Computed values

[ωB97M-V//ωB97X-D3(BJ)] gaseous RuO2F2, name: difluorodioxoruthenium (remark: not checked against measurements; unsure, as CCSD(T) disagrees): VIE = 11.47 eV, EA (vertical) = 3.04 eV, vertical electron detachment energy of the anion = 3.90 eV
[r2SCAN-D4//ωB97X-D3(BJ)] gaseous InMe2(OCH2CF3), name: dimethyl(2,2,2-trifluoroethoxo)indium (remark: not checked against measurements): VIE = 8.95 eV, first adiabatic ionization energy = 8.47 eV, EA (adiabatic) = 0.87 eV, vertical electron detachment energy of the anion = 1.81 eV
[r2SCAN-D4//ωB97X-D3(BJ)] gaseous MePO3H2, name: methylphosphonic acid (remark: this method's mean absolute error is over its lab check's limit): VIE = 10.72 eV
[PBE0-D3(BJ)//ωB97X-D3(BJ)] gaseous TaF5(SMe2), name: (dimethyl sulfide)pentafluorotantalum (remark: not checked against measurements): VIE = 10.45 eV, IE_ad (cation made up of loosely associated fragments) = 9.07 eV, EA (adiabatic) = 0.65 eV, vertical electron detachment energy of the anion = 1.42 eV
[ωB97M-V//ωB97X-D3(BJ)] gaseous SnH2(NMe2), name: (dimethylamido)dihydridotin (remark: not checked against measurements; spin-contaminated): VIE = 7.36 eV
[PBE0-D3(BJ)//ωB97X-D3(BJ)] gaseous RuF2(OH), name: difluoro(hydroxo)ruthenium (remark: not checked against measurements): VIE = 10.27 eV, first adiabatic ionization energy = 9.68 eV, EA (vertical) = 2.01 eV
[B2GP-PLYP-D3(BJ)//ωB97X-D3(BJ)] gaseous SiH2(NHMe2), name: (dimethylamine)dihydridosilicon (remark: not checked against measurements): VIE = 7.24 eV, first adiabatic ionization energy = 6.59 eV
[ωB97M-V//ωB97X-D3(BJ)] gaseous ZnMeBr, name: bromo(methyl)zinc: VIE = 10.41 eV
[PBE0-D3(BJ)//ωB97X-D3(BJ)] gaseous Mo(MeCp)(CO)(NO), name: carbonyl(methylcyclopentadienyl)(nitrosyl)molybdenum (remark: not checked against measurements; the double hybrid and the other functionals disagree): VIE = 7.07 eV, first adiabatic ionization energy = 6.95 eV
[CCSD(T)//ωB97X-D3(BJ)] gaseous W(NH2), name: amidotungsten (remark: not checked against measurements; a ground state's spin is unsure): VIE = 6.90 eV, first adiabatic ionization energy = 6.90 eV, EA (vertical) = 0.46 eV, EA (adiabatic) = 0.59 eV
[CCSD(T)//ωB97X-D3(BJ)] gaseous Si(OMe)4, name: tetramethoxysilane (remark: not checked against measurements): VIE = 10.69 eV, first adiabatic ionization energy = 9.82 eV
[CCSD(T)//ωB97X-D3(BJ)] gaseous Sb4, name: tetraantimony (remark: not checked against measurements): VIE = 8.09 eV, first adiabatic ionization energy = 7.67 eV, EA (adiabatic) = 0.83 eV, vertical electron detachment energy of the anion = 1.32 eV
[B2GP-PLYP-D3(BJ)//ωB97X-D3(BJ)] gaseous GaMe3(OH2), name: aquatrimethylgallium (remark: not checked against measurements): VIE = 9.04 eV, first adiabatic ionization energy = 7.85 eV
[PBE0-D3(BJ)//ωB97X-D3(BJ)] gaseous PtMe(cod), name: (1,5-cyclooctadiene)(methyl)platinum (remark: not checked against measurements): VIE = 6.20 eV, first adiabatic ionization energy = 5.85 eV, EA (vertical) = 0.39 eV, adiabatic electron affinity (rearranged anion) = 1.13 eV, vertical detachment energy of the rearranged negative ion = 1.92 eV
[B2GP-PLYP-D3(BJ)//ωB97X-D3(BJ)] gaseous ZnMe2(SMe2), name: (dimethyl sulfide)dimethylzinc (remark: not checked against measurements; an electronic state is unsure): VIE = 8.65 eV
[r2SCAN-D4//ωB97X-D3(BJ)] gaseous InMe(PH3), name: methyl(phosphine)indium (remark: not checked against measurements): VIE = 6.98 eV, first adiabatic ionization energy = 6.66 eV
[r2SCAN-D4//ωB97X-D3(BJ)] gaseous InCl3(AsH3), name: (arsine)trichloroindium (remark: not checked against measurements): VIE = 10.14 eV, EA (vertical) = 0.67 eV, adiabatic electron affinity (anion is a weakly bound complex of fragments) = 2.08 eV, vertical detachment energy of the anion (weakly bound fragments) = 3.47 eV
[PBE0-D3(BJ)//ωB97X-D3(BJ)] gaseous MoH4, name: molybdenum tetrahydride (remark: not checked against measurements): VIE = 9.46 eV, adiabatic ionization energy (rearranged cation) = 7.91 eV, EA (vertical) = 0.61 eV, EA (adiabatic) = 1.22 eV, vertical electron detachment energy of the anion = 1.68 eV
[PBE0-D3(BJ)//ωB97X-D3(BJ)] gaseous SiBr(NMe2), name: bromo(dimethylamido)silicon (remark: not checked against measurements): VIE = 8.79 eV, first adiabatic ionization energy = 8.32 eV, EA (adiabatic) = 0.51 eV, vertical electron detachment energy of the anion = 1.40 eV
[r2SCAN-D4//ωB97X-D3(BJ)] gaseous Cu(acac)2, name: bis(acetylacetonato)copper (remark: not checked against measurements): VIE = 7.52 eV, EA (vertical) = 0.41 eV, EA (adiabatic) = 1.00 eV, vertical electron detachment energy of the anion = 2.14 eV
[r2SCAN-D4//ωB97X-D3(BJ)] gaseous SiHClBr, name: bromochlorosilyl radical (remark: not checked against measurements): VIE = 8.83 eV, EA (vertical) = 1.36 eV, EA (adiabatic) = 2.25 eV, vertical electron detachment energy of the anion = 2.91 eV
[CCSD(T)//ωB97X-D3(BJ)] gaseous NbBr2, name: niobium dibromide (remark: not checked against measurements): VIE = 8.31 eV, first adiabatic ionization energy = 7.97 eV, EA (vertical) = 1.38 eV
[PBE0-D3(BJ)//ωB97X-D3(BJ)] gaseous Zr(NH2)3, name: triamidozirconium (remark: not checked against measurements): VIE = 5.81 eV, first adiabatic ionization energy = 5.72 eV, EA (adiabatic) = 0.03 eV, vertical electron detachment energy of the anion = 0.23 eV
[CCSD(T)//ωB97X-D3(BJ)] gaseous InCl2, name: indium dichloride (remark: not checked against measurements): VIE = 9.09 eV, first adiabatic ionization energy = 8.12 eV, EA (vertical) = 2.78 eV, EA (adiabatic) = 3.36 eV, vertical electron detachment energy of the anion = 3.82 eV